Computed values

r2SCAN predicts that tetragonal CoPtAgAl₃ (#139) has a D(E) averaged from about 0.4 eV below to about 0.4 eV above EF of 0.217 states/eV per atom, a spin polarization ratio near the Fermi energy of 10.70 % and a largest local spin magnetic moment μ_spin of 1.331 Bohr magnetons.
TASK predicts that rhombohedral Mn₃WO₆ (#148) (remark: not the ground state) has a magnetic moment per atom of 1.50 μB/atom.